Calculated properties

HSE06 gives the (010) surface plane of NiIrY2 (space group Amm2) (3.9 Å thick) (remark: doubtful: it includes the strain energy of another functional's geometry) a specific surface energy of 1.30 J m-2.
r2SCAN predicts that Cu3RhCo2Zr3Si6 (space group F222) has a density ρ of 6.703 g cm⁻³, an average distance from each atom to its closest neighbor of 2.402 Å, a cell parameter a of 5.291 Å, a b-axis length of 10.07 Å, a lattice parameter c of 15.87 Å and an average nearest-neighbor distance around Rh (CN = 8) of 2.513 Å.
PET-MAD-S 1.6 (machine-learned potential) predicts that InAuPd4 (space group C2/m) has a bulk modulus of 143 GPa.
AM05 gives a nitrogen-for-oxygen substitution (5-fold site) in FeRb3O3 (space group C2/m) (on 1 of 12 sublattice sites) (remark: doubtful: it includes the strain energy of another functional's geometry) a ΔE_sub of 3.14 eV.